First-principles data

trigonal AgInRuH$_{6}$ (space group No. 149) by r2SCAN → m$_{e}$* 0.57 m_0
orthorhombic ordered ZnS$_{0.4}$Se$_{0.4}$Te$_{0.2}$ (space group No. 44) by AK13 → m$_{e}$* 0.24 m_0
Li2CdSiS2Te2 (space group Fmm2) by r2SCAN (remark: doubtful) → m$_{e}$* 0.30 m_0
rhombohedral Rb$_{3}$Ag$_{3}$Sb$_{2}$ (space group No. 166) by r2SCAN → m$_{e}$* 0.34 m_0
tetragonal LiAgAl$_{2}$Se$_{4}$ (space group No. 82) by r2SCAN → m$_{e}$* 0.21 m_0
monoclinic Rb$_{2}$LaYTe$_{4}$ (space group No. 10) by r²SCAN+D3(BJ)-ATM (remark: doubtful) → m$_{e}$* 0.53 m_0
tetragonal ordered K$_{3}$Au$_{2}$Br$_{0.5}$Cl$_{0.5}$ (space group No. 139) by BEEF-vdW → m$_{e}$* 0.35 m_0
monoclinic Cd$_{5}$ZnSe$_{2}$S$_{2}$Te$_{2}$ (space group No. 8) by r2SCAN → m$_{e}$* 0.12 m_0
orthorhombic ordered Na$_{2}$AgP$_{0.5}$Sb$_{0.5}$ (space group No. 38) by PBEsol (remark: doubtful) → m$_{e}$* 0.27 m_0
Rb2InSbTe4 (space group P2/m) by PBEsol (remark: doubtful: the gap is so narrow that the bands may be inverted) → m$_{e}$* 0.31 m_0
monoclinic Cd$_{4}$Al$_{2}$AsPN$_{8}$ (space group No. 6) by r2SCAN → m$_{e}$* 0.24 m_0
rhombohedral Cs$_{3}$TeO$_{3}$F$_{3}$ (space group No. 146) by r2SCAN → m$_{e}$* 0.66 m_0
monoclinic Rb$_{2}$NaInBr$_{4}$ (space group No. 10) by r2SCAN → m$_{e}$* 0.62 m_0
H2InIBr4 (space group P1) by r²SCAN+D3(BJ) → m$_{e}$* 0.70 m_0
monoclinic ordered Rb$_{0.5}$Cs$_{0.5}$IS$_{3}$ (space group No. 6) by TASK → m$_{e}$* 0.59 m_0
rhombohedral SrTeSO$_{6}$ (space group No. 146) by r²SCAN+D3(BJ) → m$_{e}$* 1.09 m_0
orthorhombic KScZr$_{2}$O$_{6}$ (space group No. 44) by HSE06 → m$_{e}$* 1.43 m_0
rhombohedral ordered Sn$_{0.5}$Ge$_{1.5}$SiN$_{4}$ (space group No. 166) by PBEsol → m$_{e}$* 0.33 m_0
LaInSe2 (space group R-3m) by PBEsol (remark: doubtful) → m$_{e}$* 0.81 m_0
tetragonal ordered Cs$_{0.5}$Rb$_{0.25}$K$_{0.25}$H (space group No. 123) by r2SCAN → m$_{e}$* 0.53 m_0
tetragonal MgAu$_{2}$O$_{4}$ (space group No. 88) by r2SCAN (remark: doubtful: two programs disagree under PBEsol) → m$_{e}$* 3.84 m_0
Li2SiS3 (space group Cc) by r²SCAN+D3(BJ) → m$_{e}$* 0.47 m_0
InGaAt6 (space group C2) by HSE06+D3(BJ) → m$_{e}$* 0.57 m_0
cubic Rb$_{2}$PoCl$_{6}$ (space group No. 225) by LDA → m$_{e}$* 0.43 m_0
rhombohedral MgYScHfO$_{6}$ (space group No. 146) by r2SCAN (remark: doubtful) → m$_{e}$* 1.41 m_0
tetragonal RaAuTeF (space group No. 129) by HSE12s → m$_{e}$* 0.32 m_0
Li2InAlS2Se2 (space group C2) by PBEsol → m$_{e}$* 0.29 m_0
Ag2GaBSe4 (space group I-4) by r²SCAN-L → m$_{e}$* 0.13 m_0
monoclinic RbKCaSnO$_{4}$ (space group No. 10) by mBEEF → m$_{e}$* 0.37 m_0
rhombohedral K$_{3}$AgC$_{4}$N$_{4}$ (space group No. 161) by r2SCAN → m$_{e}$* 3.35 m_0
monoclinic ordered Cs$_{0.5}$Rb$_{0.5}$NaCdO$_{2}$ (space group No. 8) by AM05 → m$_{e}$* 0.29 m_0
monoclinic GeAlGaO$_{4}$ (space group No. 9) by PBEsol (remark: doubtful) → m$_{e}$* 1.29 m_0